DFT results

## gaseous IrI(CO)2, name: dicarbonyliodoiridium
CCSD(T)//ωB97X-D3(BJ) results
remark: not checked against measurements
vertical ionisation energy (VIE): 9.30 eV
adiabatic ionisation potential (AIP): 9.00 eV
adiabatic electron affinity EA_ad: 2.24 eV

## wurtzite Al0.75Sc0.25N with Ga on 16.7% of the cation sites, (0001) film at -1% biaxial strain, one quasi-random Al28Sc12Ga8N48 cell
DFT (PBEsol) results
remark: the same calculation in r2SCAN+rVV10 missed its lab check
thickness coupling coefficient kt²: 10.0 %

## gas-phase dissociation SbMe2(iPr) → SbMe2 + iPr
PBE0-D3(BJ)//ωB97X-D3(BJ) results
remark: not checked against measurements
0 K bond dissociation energy: 2.14 eV

## IGZO (space group P2/m, #10), In-site W complexed with a vacant Ga site (W_{In}–Va_{Ga}), cation-ordered structure, lowest-energy configuration for each charge state
HSEsol results
remark: the supercell may bias an open shell's anisotropy; not checked against measurements
sensitivity of the defect formation energy to biaxial tensile strain in the (001) plane, charge state +2, electron chemical potential at the VBM: 99 meV/%
strain derivative of the defect formation energy under uniaxial tension along [100], charge state +2, Fermi level at the VBM: 25 meV/%

## SiO2 (amorphous, 4.1 surface OH per nm²), I atom (bonded to Hf; I-Hf 2.82 Å; one of 2 alike) of intact adsorbed HfI4, surface coverage 0.69 nm⁻²
r2SCAN on r2SCAN+rVV10 geometries results
remark: one small patch, and a learned potential made the glass; the surface is metastable, as it has a lower form
net Bader charge of the iodine atom in the ground state: -0.57 e
Bader charge on I in the core-hole state, including the charge of the hole: 0.09 e
increase in the adsorbate's Bader electron population with the core hole (an overestimate of the charge transfer): 0.08

## the gas-phase reaction ZrCl3(dmae) → ZrCl3 + dmae, dmae: 2-dimethylaminoethoxo
r2SCAN-D4//PBE0-D3(BJ) results
remark: not checked against measurements
BDE_298: 502.2 kJ mol⁻¹

## elementary step CH2C(CH)N* + * → CH2CN* + CH* on Si-terminated TaSi2(10-12)
rev-vdW-DF2 results
remark: this method missed its lab check
activation energy from the adsorbed reactant: 0.76 eV

## Si(100)(2×1)-Cl, one Cl atop each dimer atom, etch step (*Si)2SiCl2 → the surface without it + SiCl2(g) (SiCl2 leaving; once the site has reacted with 1 HCl), simulation cell with a 1.18 nm² cross-section parallel to the surface
rev-vdW-DF2//r2SCAN+rVV10 results
remark: not checked against measurements; includes the strain of a crowded layer
reaction energy to the adsorbed products, before desorption: 1.83 eV

## aqueous-phase [Ti(C2H5O2)(OH)3], distorted trigonal bipyramidal, singlet, ligand bound by 1 alcohol O and 1 alcohol OH, protonated at coordinated alcohol O; ligand, in any protonation state: ethylene glycol
ωB97M-V/SMD//B3LYP-D4 with no outer waters results
highest occupied orbital eigenvalue εH: -10.414 eV
ε_LUMO (orbital may be diffuse): 0.701 eV
continuum-model energy of solvation: -105.3 kJ mol⁻¹
net dipole moment: 9.66 D

## aqueous equilibrium [TeCl(OH)3(H2O)2] + Cl⁻ + H⁺ ⇌ [TeCl2(OH)2(H2O)] + 2 H2O
ωB97M-V/SMD//B3LYP-D4 with 12 explicit outer waters plus a DLPNO-CCSD(T) correction found without them results
remark: not checked against measurements, and ωB97M-V/SMD's mean absolute error on binding constants is 1.8 log units
base-10 logarithm of the equilibrium constant at 25 °C: -1.2

## O interstitial in 1:2:1 (In:Ga:Zn) amorphous In-Ga-Zn oxide, at a site where it rests at charge 0 as a peroxide ion, with O bonded to Ga at 1.91 Å, Zn at 1.94 Å, and O bonded to Ga at 1.87 Å
HSE06 (relaxed in HSE06) results
remark: a learned potential made the glass; not checked against measurements, and a related check on crystals missed; one site in one model
defect correlation energy U_eff: -0.31 eV

## near-interface Ge dangling-bond defect backed by one Ge and two O in GeO2 on Ge(001) (model 2), a-GeO2, 1.2 Å from interface 1, EF at Ge VBM, chemical potential from the H2 molecule
HISS results
remark: one site in one model; not checked against measurements
defect formation energy at charge +1, measured from the H-passivated configuration of the site: 0.35 eV
defect formation energy at charge 0, measured from the H-passivated configuration of the site: 1.10 eV
defect formation energy at charge -1, measured from the H-passivated configuration of the site: 1.76 eV